Calculated properties

- CdMnS2 in R-3m, on the lattice of CdMnSe2: DFT-PBE net magnetic moment μ 0.00 Bohr magnetons per atom
- Ba3SnTa2O9 in P-3m1: MACE-MPA-0 (machine-learned potential) heat of formation -2.85 eV atom⁻¹
- W2MoCrC4 in Pmm2, -1.5% biaxial strain in the (001) plane: DFT-PBEsol lattice parameter a 2.818 Å, cell parameter along the b axis 5.467 Å, c-axis length 4.979 Å, volumetric mass density 12.20 g/cm^3, average distance from each atom to its closest neighbor 2.113 Å, minimum first-shell coordination distance d_min of Cr 2.085 Å
- Mn6SbFeO12 in Cm: PBE+U average volume per atom 11.1 Å3/atom
- TaSe2, nanosheet: DFT-PBEsol workfunction 5.44 eV
- β-HgS in #216: r2SCAN+rVV10 Hill-averaged shear modulus GH 13.30 GPa, Young's modulus E in the Hill approximation 37.23 GPa, c11 70.51 GPa, c12 57.02 GPa, c44 20.90 GPa, polycrystalline Poisson's ratio ν (Hill average) 0.399 [lab value: C11 81.3 GPa (cubic), C12 62.2 GPa (cubic), C44 26.4 GPa (β, 300 K)]
- GeSiO4 in Cmmm, +2.4% uniaxial strain along [001]: revPBE calculated band gap 2.95 eV
- C15 HfV2 in Fd-3m, -2% biaxial strain in the (001) plane: DFT-PBEsol volumetric mass density 9.944 g/cm^3, average distance from each atom to its closest neighbor 2.650 Å, minimum first-shell coordination distance d_min of V 2.501 Å, distance from vanadium to the furthest atom in its first coordination sphere 2.575 Å, strain along the (001) plane normal 3.752 % [lab value: unstrained HfV2 (Laves C15, Fd-3m): density 9.3 g/cm³]
- IrCo2Ni in #123, under an applied pressure of 4 GPa: DFT-PBE dilatation ΔV/V -1.738 %
- Ba2TiSnO6 in #123, under uniaxial strain of +2.4% in the [001] direction: HSEsol calculated minimum vertical band gap 3.231 eV
- KNaNiF4 in #42, biaxially strained by -1.5% in the (001) plane, cell otherwise fixed: DFT-r2SCAN CBM effective mass 4.89 m_e
- Co2FeCd in Fm-3m, on the lattice of Co2FeAl: DFT-PBE N(E) within ~0.2 eV of EF 0.738 states/eV per atom, average band velocity magnitude at EF 2.801 10⁵ m/s, spin polarisation in the vicinity of the Fermi level -48.56 %, Hill-averaged shear modulus GH 69.53 GPa, Young's modulus E in the Hill approximation 192.8 GPa, c11 312.2 GPa
- Ag2Mg2CS in #99, at the lattice parameters of Na2Mg2CS: DFT-PBEsol CBM effective mass 0.14 m_e
- Hf4AlN3 in P63/mmc, +0.5% biaxial strain in the (0001) plane: DFT-PBE strain along the (0001) plane normal -0.391 %
- ZrFePdSi2 in #119: DFT-PBE heat of formation -0.68 eV atom⁻¹
- HfZrO4 in I41/a, +1.2% uniaxial strain along [001]: PET-OMat-S (machine-learned potential) average volume per atom 11.5 Å3/atom